According to DFT-PBEsol, BaSbH (P1) (+3% biaxial strain in the (010) plane) has a distance from Sb to its farthest first-shell neighbor of 2.952 Å and an out-of-plane strain normal to (010) of -2.464 %.

According to hybrid DFT (HSE06), Ca2ZnNSb (P21/m, no. 11) (ε_biax = -1% in the (100) plane) has a distance from Sb to its farthest first-shell neighbor of 2.568 Å and an out-of-plane strain normal to (100) of 0.655 %.